Quantum ESPRESSO (PBE, unrelaxed) gives the ScIr (B<sub>2</sub>) phase at Ir richness 1 a {100} facet fraction of 2.85 %, a relative surface area of the dominant facets of 61.2 % and a mean work function of 3.92 eV.
PBE surface energies in the Wulff construction predicts that the TiRu (B<sub>2</sub>) phase at Ru richness 0.73 has a {100} facet fraction of 0.373 % and a relative surface area of the dominant facets of 45.5 %.
VASP (PBEsol) predicts that Mg (fcc) has a {100} facet fraction of 19.9 %, a mean work function of 3.82 eV, a workfunction spread of 78 meV and an averaged surface stress of 0.922 N/m.
Our DFT code (PBE, five facets) predicts that Cu3Au-type Pd<sub>3</sub>Hf at Hf richness 0.73 has a {100} facet fraction of 18.3 %, a relative surface area of the dominant facets of 77.3 %, a workfunction spread of 129 meV and an averaged surface stress of 1.71 N/m.
Our DFT code (PBE, five facets) predicts that the TiN (B<sub>1</sub>) phase at N richness 0.6 has a {100} facet fraction of 100 %, a mean work function of 2.87 eV, a workfunction spread of 0 meV and an averaged surface stress of 4.32 N/m.
Our DFT code (PBE, five facets) gives the ZrOs (B<sub>2</sub>) phase at Os richness 0.7 a {100} facet fraction of 21.1 %, a mean work function of 3.22 eV and an averaged surface stress of 2.47 N/m.
Our DFT code (PBE, five facets) predicts that the RhAl (B<sub>2</sub>) phase at Al richness 0.88 has a {100} facet fraction of 0.000 %, a workfunction spread of 186 meV and an averaged surface stress of 1.45 N/m.